DFT results

clean (110) surface of RuAl, surface Ru atom (bonded to H, 6 Al and 4 Ru, and to C and N of the adsorbate; 0.2 Å above the adsorbate-free surface's top heavy atom) beside reacted Ta(NMe2)5 (split into C8H24N4Ta (on Al and Ru), C2H5N (on Al and Ru) and H (on Ru)), θ = 1.00 nm⁻² / PBEsol ΔSCF on r2SCAN+rVV10 geometries (remark: its lab check passed, but had no case like this; its calibration, in a metal, may not carry over; other products may be lower) / core-level Ru 3d5/2 binding energy (from the Fermi level, calibrated to one measured line): 279.55 eV
clean Ru(0001), surface Ru atom (bonded to H and 9 Ru; level with the adsorbate-free surface's top heavy atom; one of 2 alike) beside the adsorbed product of the step NMe2* → MeN=CH2* + H* (earlier: NMe2 is adsorbed alone), θ = 0.99 nm⁻² / RPBE ΔSCF on r2SCAN+rVV10 geometries (remark: its lab check passed, but had no case like this; the product may have lower forms) / core-level Ru 3d5/2 binding energy (from the Fermi level, calibrated to one measured line): 279.69 eV / core-level Ru 3d5/2 binding-energy shift (relative to the substrate's own line): -0.31 eV